HSE06 gives PtSCl2 (space group P-1) (+2.4% biaxial strain in the (100) plane, other dimensions held) a theoretical band gap of 2.85 eV.
QSGW predicts that Na2O3Pt (space group C2/m) has a theoretical band gap of 4.22 eV.
SCAN predicts that Al2Ga3P4Sb (space group Imm2) (+4.5% equibiaxial strain in (001), other strain components zero) has a theoretical band gap of 0.86 eV.
Experiment gives unstrained CdSe (zincblende, F-43m) a band gap of 1.7 eV (300 K). HSE12s predicts that zinc-blende cadmium(II) selenide (+1.6% isotropic strain within the (110) plane) has a theoretical band gap of 1.47 eV.